Crystal; Space group; Method; Result
LiTcO4; C2/c; r2SCAN meta-GGA; formation energy -1.74 eV/atom
SbAsO3; P2_1/c; DFT (PBE); "crystal density 4.39 g/cm³; ΔE vs. competing phases -12 meV/atom; cohesive energy 4.26 eV/atom"
Hf5Ca2O12; P1; DFT (PBE); "crystal density 8.01 g/cm³; ΔE vs. competing phases 18 meV/atom; cohesive energy 7.24 eV/atom"
NaAg3Bi2O6; P6322; r2SCAN meta-GGA; r2SCAN-calculated ε_inf 6.19